Calculated properties

Zr4Se3Te5 (Pm, No. 6), 2D form, 1-layer slab by r2SCAN+D3(BJ) => formation energy -1.2 eV/atom